Calculated properties

| Crystal | Space group | Method | Remark | Formation enthalpy [eV per atom] |
|---|---|---|---|---|
| MgHg4S4Se | R3m | PET-OMAD-S (machine-learned potential) | - | -0.4 |
| ordered FrRb<sub>0.5</sub>K<sub>1.5</sub>H<sub>3</sub> | Cm | DFT-r2SCAN | - | -0.2 |
| Ti2Au | I4/mcm | DFT-PBEsol | - | -0.2 |
| TiTaNi<sub>2</sub>Si<sub>2</sub> | Amm2 | DFT-PBEsol | - | -0.4 |
| ordered In<sub>0.75</sub>Ga<sub>0.25</sub>Sb | Pmm2 | DFT-r2SCAN | - | -0.2 |
| LiAlGe | F-43m | DFT-r2SCAN | - | -0.4 |
| PdBi<sub>2</sub> | Pa-3 | SevenNet-l3i5 (machine-learned potential) | - | -0.2 |
| VNIF<sub>3</sub> | P-1 | mBEEF | doubtful: it includes the strain energy of another functional's geometry | -1.8 |
| ScAlO<sub>3</sub> | Pmc2<sub>1</sub> | DFT-r2SCAN | - | -3.5 |
| PbHgSeTe | Cm | DFT-r2SCAN | - | -0.3 |
| Tl<sub>2</sub>PbGeBr<sub>6</sub> | R3 | DFT-r2SCAN | - | -1.0 |
| CdAl<sub>2</sub> | Fm-3m | RPA@r2SCAN | - | 0.2 |